Calculated properties

Formula & Symmetry & Theory & Remark & E_form [eV atom⁻¹] \\
\hline
beryllium mercury zinc selenide (Be2HgZnSe4) & Cm & r2SCAN+SOC & doubtful: it includes the strain energy of another functional's geometry & -0.66 \\
Ti-Ni compound Ti2Ni3 & C2/m & r2SCAN-L & - & -0.35 \\
CsRbNaAlH6 & F-43m & SevenNet-0 (machine-learned potential) & - & -0.28 \\
TaNbCuNi & P4mm & OFR2 & - & -0.05 \\
yttrium scandium aluminum nitride (YSc2AlN4) & Cmmm & PET-OMat-S (machine-learned potential) & - & -1.62 \\
barium lanthanum oxide (Ba3La4O9) & R-3 & MACE-MPA-0 (machine-learned potential) & - & -3.17 \\
Sr-Zn compound Sr2Zn & I4/mcm & OFR2 & doubtful: it includes the strain energy of another functional's geometry & -0.08 \\
yttrium zirconium indium nitride (Y2ZrInN) & P4/mmm & GGA-PBEsol & - & -1.04 \\
rubidium lutetium oxide (RbLuO2) & P6_3/mmc & GGA-PBEsol & - & -2.78 \\
W-Rh-Cu compound WRhCu4 & F-43m & SCAN & - & 0.16 \\
Al5N2AsSb2 & R3m & optB88-vdW & doubtful: it includes the strain energy of another functional's geometry & -0.41 \\
yttrium indium aluminum sulfide (Y2InAlS6) & R3 & MACE-MPA-0+D3(BJ) (machine-learned potential) & - & -1.51 \\
Mg-Zr-Pt compound Mg3ZrPt4 & Im-3m & GGA-PBEsol & - & -0.83 \\
Mg-Zr-Al compound MgZr2Al & P4/mmm & GGA-PBEsol & - & -0.23 \\
Ta-Ni-Al compound TaNi3Al2 & P4/mmm & SevenNet-0 (machine-learned potential) & - & -0.51 \\
Zn4SeTe3 & I-42m & PET-OMAD-S (machine-learned potential) & - & -0.46 \\